First-principles data

amorphous InGaZnO4 quenched at 270 K/ps, Ga atom (bonded to 4 O; 2.71 Å from the defect) at interstitial H (charge +1; as a hydroxyl; nearest metals Ga at 2.5 Å, Ga at 2.6 Å, Ga at 2.7 Å, In at 2.8 Å and Zn at 2.8 Å)
functional: r2SCAN
remark: not checked against measurements; a learned potential made the glass; without the cell's charged background, about 0.2 eV higher per unit of positive charge; with the core hole its sign may differ
initial-state Ga 1s binding-energy shift (relative to its element's mean in the defect-free film): -0.15 eV
initial-state Ga 1s binding-energy shift (relative to the same atom without the defect): 0.03 eV

the intermediate in the aqueous cleavage of the In-O bond of In(OH)2(H2O)-OIn(OH)2(H2O) (a cluster model of In2O3) by HBr, 3 further explicit waters, etchant at 1 mol/L, its parts already together, a path on which the metal first binds the new group; at this point: with the bond whole and a new group other than water on the metal
functional: B3LYP-D4/C-PCM
remark: a structure keeps a stray imaginary mode
In-O distance (bond to the leaving group): 2.208 Å
In-Br distance (new bond): 2.667 Å
angle between the new bond and the bond to the leaving group: 96 degrees